DFT results

r2SCAN gives Cr interstitial at the perfect 60° dislocation in Si [No. 227] (Burgers vector 1/2⟨110⟩, line along ⟨110⟩, glide plane (111), core structure: glide set, with a 5/7 ring and its core atoms paired along the line, one defect per 15.4 Å of line) (remark: this method missed its lab check; the clean dislocation would itself be charged) a dislocation binding energy of the defect with charge +1, positive if attractive of 0.52 eV.

dielectric-dependent r2SCAN hybrid on r2SCAN geometries predicts that H on N's site at the perfect basal screw dislocation in GaN [P63mc] (Burgers vector 1/3⟨11-20⟩, line along ⟨11-20⟩, core structure: shuffle set, in the middle of a six-membered ring, one defect per 12.7 Å of line) (remark: the same calculation in r2SCAN missed its lab check in Si) has a dislocation binding energy of the defect with charge +2, positive if attractive of 1.89 eV.

r2SCAN on PBEsol geometries gives interstitial C at the 1/2⟨111⟩ 71° mixed dislocation in Mo [Im-3m] (Burgers vector 1/2⟨111⟩, line along ⟨111⟩, glide plane (110), one defect per 8.1 Å of line) (remark: this method missed its lab check in other metals) a binding energy to the dislocation (positive = attractive) of 1.50 eV.

r2SCAN on PBEsol geometries gives Ta on Cu's site at the 1/2⟨110⟩ edge dislocation in Cu [Fm-3m] (Burgers vector 1/2⟨110⟩, line along ⟨112⟩, glide plane (111), one defect per 8.7 Å of line) (remark: this method missed its lab check) a binding energy to the dislocation (positive = attractive) of 0.32 eV.

r2SCAN predicts that P on Si's site at the Si core of the basal 90° Shockley partial in SiC [P63mc] (4H polytype, Burgers vector 1/3⟨1-100⟩, line along ⟨11-20⟩, glide plane (0001), core structure: glide set, with the double-period reconstruction, one defect per 12.3 Å of line) (remark: this method missed its lab check in Si) has a binding energy to the dislocation (positive = attractive) at a Fermi level 0.48 eV above the VBM of 0.75 eV and a binding energy to the dislocation (positive = attractive) at a Fermi level 2.4 eV above the VBM of 0.83 eV.

r2SCAN on PBEsol geometries gives interstitial B at the 1/2⟨111⟩ screw dislocation in W [Im-3m] (Burgers vector 1/2⟨111⟩, line along ⟨111⟩, one defect per 8.2 Å of line) (remark: this method missed its lab check) a binding energy to the dislocation (positive = attractive) of 2.12 eV.

r2SCAN predicts that Ga-site C in the core of the 30° Ga-core Shockley partial in GaAs [No. 216] (Burgers vector 1/6⟨112⟩, line along ⟨110⟩, glide plane (111), core structure: glide set, with its core atoms paired along the line, one defect per 16.0 Å of line) (remark: this method missed its lab check in Si; includes the potential of a charged line, which depends on the cell) has a binding energy to the dislocation (positive = attractive) at a Fermi level 0.18 eV above the VBM of 1.33 eV and a binding energy to the dislocation (positive = attractive) at a Fermi level 0.88 eV above the VBM of 1.45 eV.

HSE06 on r2SCAN geometries gives interstitial Ge at the 30° Shockley partial in Ge [Fd-3m] (Burgers vector 1/6⟨112⟩, line along ⟨110⟩, glide plane (111), core structure: glide set, with its core atoms paired along the line, one defect per 16.1 Å of line) (remark: the same calculation in r2SCAN missed its lab check in Si; an electronic state is unsure) a dislocation binding energy of the defect with charge 0, positive if attractive of 1.63 eV.

RPBE on PBEsol geometries predicts that Ta_Ru at the prismatic ⟨a⟩ edge dislocation in Ru [No. 194] (b = 1/3⟨11-20⟩, line direction [0001], slip plane (1-100), one defect per 8.5 Å of dislocation line) (remark: the same calculation in r2SCAN missed its lab check in other metals) has a binding energy to the dislocation (positive = attractive) of 1.02 eV.

RPBE on PBEsol geometries predicts that Mn_Ir at the 60° 1/2⟨110⟩ dislocation in Ir [No. 225] (Burgers vector b = 1/2⟨110⟩, ξ = ⟨110⟩, glide on (111), linear defect density of 1 per 8.1 Å) (remark: the same calculation in r2SCAN missed its lab check in other metals) has a binding energy to the dislocation (positive = attractive) of 0.29 eV.

r2SCAN on PBEsol geometries gives Pt_Rh at the 60° 1/2⟨110⟩ dislocation in Rh [No. 225] (Burgers vector b = 1/2⟨110⟩, ξ = ⟨110⟩, glide on (111), linear defect density of 1 per 8.0 Å) (remark: this method missed its lab check in other metals) a binding energy to the dislocation (positive = attractive) of 0.12 eV.